DFT results

At the r2SCAN meta-GGA level, V_O + 2H near the interface of a-Al<sub>2</sub>O<sub>3</sub> on bixbyite In<sub>2</sub>O<sub>3</sub>(001) (1.2 Å into the amorphous Al2O3 from interface 1) (remark: one site in one model; a lower structure may be missing; the passivant doesn't stay bonded at the defect; includes a wider rearrangement of the stack; its depth differs with its charge; not checked against measurements) shows a binding energy (positive if bound) relative to 2 separate atoms of interstitial H 4.9 Å into the amorphous Al2O3 (Fermi level at the VBM of bixbyite In2O3) of 0.05 eV, a binding energy (positive if bound) relative to 2 separate atoms of interstitial H 4.9 Å into the amorphous Al2O3 (Fermi level at mid-gap of bixbyite In2O3) of 0.05 eV and a binding energy (positive if bound) relative to 2 separate atoms of interstitial H 4.9 Å into the amorphous Al2O3 (Fermi level at the CBM of bixbyite In2O3) of 0.05 eV.